Calculated properties

| Crystal | Symmetry | Case | Functional | Remark | Result |
|---|---|---|---|---|---|
| BiMgO3 (11-20) | R-3, #148 | 11.1 Å film | r²SCAN+D3(BJ)-ATM | - | VBM depth below vacuum 6.09 eV |
| Nb4CoRu3Al2 | C2 | - | HLE17 | - | near-Fermi-level density of states (DOS, window half-width ≈ 0.4 eV) 0.941 states/eV per atom |
| Mg2PdSn2 (101) | I41/amd, #141 | 9.1 Å film | mBEEF | doubtful: it includes the strain energy of another functional's geometry | surface formation energy 0.69 J/m² |
| F6HgRbSc | P312, #149 | O_F, 2.78% O | PBEsol | - | calculated E_LUMO − E_HOMO 0.417 eV |
| O2Se | P212121, #19 | In_Se, 1 in 8 | LDA | - | total spin moment m_s of the cell 1 μ_B; largest on-site spin moment 0.239 μ_B |
| CdNa2O4Ti (100) | I-4, #82 | 10.2 Å film | HSE06 | - | VBM depth below vacuum 6.91 eV |
| P4Ti | Cmmm, #65 | - | rMS-RPBEl | - | formation energy from the elements -0.30 eV/atom |
| Ruddlesden-Popper Ba2SnO4 | I4/mmm | (100) surface, 8.3 Å film | HSE06 | - | calculated VBM–CBM gap 3.57 eV |
| TiSi2 | C2/c | Mo substituting for Si (12-fold site), 1 in 20 | r2SCAN | - | cell length a 3.544 Å; b 13.47 Å; c lattice constant 3.608 Å; avg. dopant–NN distance (12 neighbors) 2.753 Å; volumetric strain based on volume per atom 1.186 % |
| C3Si2Ti (11-20) | P3m1, #156 | 7.8 Å film | PET-MAD-S 1.6+D3(BJ) (machine-learned potential) | - | surface formation energy 2.65 J/m² |
| Al2Cu3Ni | P3m1, #156 | - | BLYP+SOC | - | near-Fermi-level density of states (DOS, window half-width ≈ 0.4 eV) 0.503 states/eV per atom |
| VPt2Se4Te2 | C2/m | Bi substituting for Te, 1 in 6 | vdW-DF2 | - | near-Fermi-level density of states (DOS, window half-width ≈ 0.4 eV) 0.474 states/eV per atom; spin polarisation in the vicinity of the Fermi level 40.94 %; total spin moment m_s of the cell 3.82 μ_B; largest on-site spin moment 1.508 μ_B |
| F4Tl2Zn (100) | I4/mmm, #139 | 4.1 Å film | HSE06 | - | ⟨d_NN⟩ 2.174 Å; film thickness t from the outermost nuclear positions 3.535 Å; separation of the closest pair of atoms 1.946 Å |
| Nb5Ta2 | R-3m, #166 | - | MACE-MPA-0 (machine-learned potential) | - | bulk modulus B_0 172 GPa |
| Pt2W | Immm, #71 | Pb_W, 1 in 9 | PET-OMAD-S (machine-learned potential) | - | substitutional energy 2.33 eV |
| GeO2 (001) | C2/m, #12 | 15.1 Å film | r2SCAN | - | electron affinity (EA) 5.43 eV |